Computed values

We ran RPBE on rescaled r2SCAN geometries on an interstitial F atom in RuTi (space group Pm-3m, #221) (p(HF) = p(H₂) = 1 bar, assuming no compound formation) (remark: not checked against measurements) and found that its log₁₀ ceq (dissolved F atoms per host atom, T = 100 °C) is -55.3, its log₁₀ ceq (dissolved F atoms per host atom, T = 400 °C) is -32.4 and its log₁₀ ceq (dissolved F atoms per host atom, T = 800 °C) is -21.7. When an interstitial F atom in Au (space group Fm-3m, #225) (p(HF) = p(H₂) = 1 bar, assuming no compound formation) is calculated with r2SCAN (remark: not checked against measurements), the log₁₀ ceq (dissolved F atoms per host atom, T = 100 °C) is -38.8, the log₁₀ ceq (dissolved F atoms per host atom, T = 400 °C) is -23.3 and the log₁₀ ceq (dissolved F atoms per host atom, T = 800 °C) is -16.0.